Calculated properties

1. ZrSnS4, sheet, uniaxial strain ε_yy = +0.8%, y in-plane and ⊥ shortest lattice vector: PBEsol electron affinity χ 6.3 eV
2. VReS4, sheet: PBE+SOC electron affinity χ 4.4 eV
3. VSeTe, sheet: MS2 (remark: doubtful) electron affinity χ 5.3 eV
4. SnGe5Te3Se3, sheet: PBEsol (remark: doubtful) electron affinity χ 3.6 eV
5. BiSb3S6, sheet, cell parameters taken from BiSb3Se6: HSE06@PBE (remark: doubtful) electron affinity χ 5.2 eV
6. Hf2Pt2Se3S5, sheet: PBE electron affinity χ 4.7 eV
7. GeSe, sheet, uniaxial strain of +2.25% parallel to the shortest primitive vector: PBE electron affinity χ 3.5 eV
8. ordered Sn0.5Ge0.5O, sheet, uniaxial strain of +1.2% parallel to the shortest primitive vector: r2SCAN electron affinity χ 2.4 eV
9. Sb2S3, sheet, ε_xx = +1.6%, other strain components zero, x ∥ shortest lattice vector: BLYP electron affinity χ 5.0 eV
10. GeSc2Te4, sheet: HSEsol electron affinity χ 4.3 eV
11. ordered WTe1.5S0.5, sheet, biaxial strain ε_∥ = -1.5%: LDA (remark: doubtful) electron affinity χ 3.9 eV
12. BiSbSeTe2, sheet, +1% biaxial strain in its plane: HSEsol (remark: doubtful) electron affinity χ 4.8 eV